{"compound": "3C-SiC (space group F-43m) doped with 1.8×10²¹ cm⁻³ Te occupying 3.7% of the Si sites", "system": "periodic array of neutral dopants, at the undoped r2SCAN lattice, site symmetry -43m, no spin-orbit coupling", "method": "TASK on r2SCAN geometries", "remark": "not checked against measurements; another form is close in energy, and other methods may prefer it", "doped-to-undoped band velocity ratio at the Fermi surface, corrected for supercell band folding": 0.92, "spectral weight retained by the unfolded band at E_F [%]": 90, "site-projected band weight on Te (Fermi surface) [%]": 20, "replaced-atom character of the undoped band at the Fermi surface [%]": 2.5}
{"compound": "InGaZnO₄ (R3m) containing 3.1×10²¹ cm⁻³ of Si_In defects (25% of In sites)", "system": "crystal with Ga and Zn in separate layers, periodic array of neutral dopants, at the undoped r2SCAN lattice, no spin-orbit coupling", "method": "HSE06 on r2SCAN geometries", "remark": "not checked against measurements", "doped-to-undoped band velocity ratio at the Fermi surface, corrected for supercell band folding": 0.96, "spectral weight retained by the unfolded band at E_F [%]": 85, "site-projected band weight on Si (Fermi surface) [%]": 2.1, "replaced-atom character of the undoped band at the Fermi surface [%]": 5.7}
{"compound": "Si₃Ge (P-4m2) with a substitutional B concentration of 2.5×10²⁰/cm³ (0.694% of Si lattice sites)", "system": "ordered alloy, periodic array of neutral dopants, site beside 4 Si, at the undoped r2SCAN lattice, site symmetry -42m, no spin-orbit coupling", "method": "r2SCAN", "remark": "not checked against measurements; another form is close in energy, and other methods may prefer it", "doped-to-undoped band velocity ratio at the Fermi surface, corrected for supercell band folding": 0.99, "spectral weight retained by the unfolded band at E_F [%]": 99, "site-projected band weight on B (Fermi surface) [%]": 0.8, "replaced-atom character of the undoped band at the Fermi surface [%]": 0.5}
{"compound": "ZnO (hexagonal, P63mc) with 2.78% Ca occupancy on the Zn site (1.2×10²¹ cm⁻³)", "system": "periodic array of neutral dopants, at the undoped r2SCAN lattice, no spin-orbit coupling", "method": "TASK on r2SCAN geometries", "remark": "not checked against measurements", "conduction-band velocity normalised to the undoped value, after correction for supercell folding, at the energy to which one electron per dopant would fill the band": 1, "spectral weight of the unfolded conduction band at the level corresponding to one electron per dopant [%]": 96, "Ca-projected weight of the conduction band at the E_F expected for one electron per dopant [%]": 0.3, "host CB weight on the substitution site before doping (at E_F for one electron per dopant) [%]": 1.2}